Calculated properties

A F dopant on a C site in 4H-SiC in P6$_{3}$mc (4H polytype, charge +2, spin 1/2, on the quasi-cubic site of C, about Cs symmetry, nucleus: C with 4 Si at 1.87 to 1.89 Å, 4.55 Å from the atom with the most spin, mean of 2 alike) was studied in DD-PBE0 on HSE06 geometries (remark: this charge is never the stable one), where its isotropic ¹³C hyperfine coupling a equals 17.7 MHz, its axial ¹³C hyperfine coupling b (A∥ = a + 2b) equals 0.55 MHz and its net spin on the atom (in its Voronoi cell) equals 0.009 electrons.